Compound	Space group	Functional	Remark	Result
monoclinic NiCoPt₂	C2/m	DFT-PBEsol	-	lowest optical phonon at the zone centre (negative if imaginary) 119.8 cm⁻¹
orthorhombic TiAgCuFr₂Se₄	C222	DFT-HSE06	without LO-TO splitting	top optical phonon 337 cm-1
orthorhombic PbCs₂BrCl₂I	Imm2	DFT-PBEsol	doubtful: the cell and its end members may not have kept one structure	energy of mixing from Cs2PbBr3I and Cs2PbCl3I in the I4mm structure 7.655 meV/atom
orthorhombic cesium strontium bromide	Pnma	DFT-PBEsol	-	energy of formation -2.16 eV/atom